B1 MgS, (0 0 1) facet, 15.7 Å film
functional: PBEsol
E<sub>vac</sub> − E<sub>CBM</sub>: 2.8 eV

ordered ZnSe<sub>0.5</sub>S<sub>0.5</sub> (P3m1), (11-20) facet, 9.7 Å film
functional: r²SCAN+rVV10
E<sub>vac</sub> − E<sub>CBM</sub>: 3.5 eV

InAs (Pa-3), (001) surface, 7.4 Å film
functional: r2SCAN
remark: doubtful: the cells may differ in a second way, such as a distortion that only some of them made, so their differences needn't come from the stated change
E<sub>vac</sub> − E<sub>CBM</sub>: 3.9 eV
measured: InAs (F-43m): electron affinity 4.9 eV (300 K)

GaTe, 2D sheet
functional: LDA
E<sub>vac</sub> − E<sub>CBM</sub>: 4.3 eV

Mg3ZnO4, (100) film, about 8 Å thick, with Cd for the outermost Mg
functional: PBE
E<sub>vac</sub> − E<sub>CBM</sub>: 3.9 eV

HfSe<sub>2</sub>, 2D sheet
functional: HSEsol
E<sub>vac</sub> − E<sub>CBM</sub>: 4.9 eV

ZrSiC<sub>2</sub> (R3m), (11-20) facet, 6.6 Å film
functional: HSE06
E<sub>vac</sub> − E<sub>CBM</sub>: 2.5 eV

tetragonal SrTiO<sub>3</sub> (I4/mcm), (1 0 0) facet, 5.5 Å film
functional: PBEsol
E<sub>vac</sub> − E<sub>CBM</sub>: 2.4 eV
measured: SrTiO3 (Pm-3m): electron affinity 3.9 eV

zinc-blende SnC, (1 1 0) facet, 8.9 Å film, hydrogen-capped
functional: r2SCAN
E<sub>vac</sub> − E<sub>CBM</sub>: 2.6 eV

periclase (MgO), (1 1 0) facet, 6.0 Å film
functional: r2SCAN
E<sub>vac</sub> − E<sub>CBM</sub>: 2.4 eV
measured: MgO (rocksalt, Fm-3m): electron affinity 0.85 eV (300 K)

corundum-type In<sub>2</sub>O<sub>3</sub> (R-3c), (0001) facet, 7.4 Å film
functional: PBE
E<sub>vac</sub> − E<sub>CBM</sub>: 5.0 eV
measured: In2O3 (Ia-3): electron affinity 4.5 eV

2H β-GaSe, 2D sheet, 2 layers
functional: HSE06@PBE
E<sub>vac</sub> − E<sub>CBM</sub>: 3.6 eV
measured: GaSe (phase not stated): electron affinity 3.35 eV

GaAl2P3, (010) film, about 12 Å thick ({110} on the underlying cubic axes), with Sb for the outermost P
functional: RPBE+D3
E<sub>vac</sub> − E<sub>CBM</sub>: 3.9 eV

ordered Mg<sub>0.5</sub>Zn<sub>0.5</sub>S (R3m), (11-20) facet, 5.8 Å film
functional: PBE
E<sub>vac</sub> − E<sub>CBM</sub>: 3.2 eV

WSSe, 2D sheet
functional: PBE
remark: doubtful
E<sub>vac</sub> − E<sub>CBM</sub>: 3.8 eV

TiSnSe<sub>4</sub> (Imma), (1 1 0) facet, 10.4 Å film
functional: PBE
E<sub>vac</sub> − E<sub>CBM</sub>: 5.2 eV